Calculated properties

hexafluoroacetylacetone (enol) adsorbed on fluorinated monoclinic HfO2(-111), with 18.3 F per nm², coverage 0.76 per nm², intact | rev-vdW-DF2//r2SCAN+rVV10 (remark: not checked against measurements; the surface is metastable, as it has a lower form; a bond of the surface opens) | adsorption energy E<sub>ads</sub> (negative = exothermic): -0.63 eV
CF<sub>3</sub> adsorbed on the clean anatase TiO<sub>2</sub>(101) surface, coverage 0.86 per nm², intact | rev-vdW-DF2//r2SCAN+rVV10 (remark: not checked against measurements; a self-trapped state could be lower; the gap nearly closes, so it's sensitive to the cell and method) | adsorption energy E<sub>ads</sub> (negative = exothermic): -2.07 eV
adsorbed CH<sub>3</sub>OH on W(110) | RPBE//rev-vdW-DF2 (remark: the same calculation in rev-vdW-DF2 missed its lab check) | E<sub>ads</sub> (negative if bound): -0.32 eV | formation energy relative to CH<sub>4</sub>(g), H<sub>2</sub>O(g) and H<sub>2</sub>(g): 0.96 eV
F adsorbed on a freestanding MoSe<sub>2</sub> monolayer, coverage 0.66 per nm² | rev-vdW-DF2//r2SCAN+rVV10 (remark: not checked against measurements) | adsorption energy E<sub>ads</sub> (negative = exothermic): -1.93 eV | energy of adsorption from half an isolated F<sub>2</sub> molecule: -0.76 eV
NH<sub>3</sub> adsorbed on Mo(110) already carrying 8.9 Cl adatoms per square nanometre, 1.12 nm² cell | r2SCAN+rVV10//rev-vdW-DF2 (remark: the same calculation in rev-vdW-DF2 missed its lab check on clean surfaces; the layer rearranges into a higher form than its reference, and a lower one may exist) | E<sub>ads</sub> (negative if bound): -0.36 eV | adsorption energy difference from the bare surface (positive if weaker): 0.86 eV
GeH4 adsorbed on TiN(111), with a full layer of NH in the places of the next N, coverage 1.08 per nm², intact | r2SCAN+rVV10 (remark: not checked against measurements; an idealized termination) | adsorption energy E<sub>ads</sub> (negative = exothermic): -0.22 eV
SiCl4 adsorbed on α-quartz SiO2(0001) with 9.7 F per nm², coverage 0.70 per nm², intact | rev-vdW-DF2//r2SCAN+rVV10 (remark: not checked against measurements) | adsorption energy E<sub>ads</sub> (negative = exothermic): -0.24 eV
SiH3(NMe2) adsorbed on hydroxylated rutile SnO2(110), with 4.7 terminal OH and 4.7 bridging OH per nm², coverage 0.78 per nm², intact | rev-vdW-DF2//r2SCAN+rVV10 (remark: not checked against measurements; depends on the slab's thickness) | adsorption energy E<sub>ads</sub> (negative = exothermic): -0.55 eV
Si(nPr)Cl3 adsorbed on β-Si3N4(0001) with 6.0 NH2 and 6.0 NH per nm², coverage 0.67 per nm², intact | ωB97M-V//r2SCAN+rVV10 (remark: not checked against measurements) | adsorption energy E<sub>ads</sub> (negative = exothermic): -0.60 eV
P(CH3)3 adsorbed on Al-terminated θ-CuAl2(001) precovered with 10.9 Al per nm², 1.46 nm² cell | rev-vdW-DF2 (remark: this method missed its lab check on clean surfaces) | E<sub>ads</sub> (negative if bound): -1.22 eV | adsorption energy difference from the bare surface (positive if weaker): -0.03 eV
SiCl<sub>2</sub>(ads) on (Co,Si)-terminated CoSi(100) with O preadsorbed at 10.2 nm⁻², 1.17 nm² cell | r2SCAN+rVV10//rev-vdW-DF2 (remark: the same calculation in rev-vdW-DF2 missed its lab check on clean surfaces; the surface itself rearranges; the energy of spin polarization is rev-vdW-DF2's; the layer rearranges into a lower form than its reference; the layer has a lower arrangement that the search missed; may include a further rebuilding of the surface; the slab's lower magnetic state isn't used) | E<sub>ads</sub> (negative if bound): -2.70 eV | adsorption energy difference from the bare surface (positive if weaker): 0.19 eV
CH<sub>2</sub> on clean α-Al<sub>2</sub>O<sub>3</sub>(0001), coverage 0.73 per nm², intact | RPBE-D3//r2SCAN+rVV10 (remark: not checked against measurements) | adsorption energy E<sub>ads</sub> (negative = exothermic): -2.88 eV